Calculated properties

## gallium phosphide, point defect W_{Ga}, charge +1, 2 unpaired electrons, no free-carrier scattering
PBEsol (partly with r2SCAN force constants) + T-matrix and Boltzmann transport results
remark: the same calculation in r2SCAN missed its lab check on dopants that give free carriers; the defect's scattering is probably a little low; leaves out scattering by the defect's spin or reorientation; from a small supercell, whose images affect the defect strongly
lattice thermal conductivity at 300 K (1e17 defects/cm³): 96.3 W/(m K)
lattice thermal conductivity at 300 K (1e18 defects/cm³): 91.0 W/(m K)
lattice thermal conductivity at 300 K (1e19 defects/cm³): 67.5 W/(m K)
lattice thermal conductivity at 300 K (1e20 defects/cm³): 33.4 W/(m K)
lattice thermal conductivity at 300 K (1e21 defects/cm³): 12.9 W/(m K)

## I in place of one Rh atom in the top plane of the Rh(100) surface, I relaxes off the site
rev-vdW-DF2 results
remark: metastable, as the impurity lies lower away from the site
height of I above the clean surface's top atoms: 1.19 Å
displacement of I from the lattice site: 1.19 Å
distance from I to the nearest Rh: 2.88 Å
Bader charge of I: -0.08 e
largest displacement of a host atom: 0.04 Å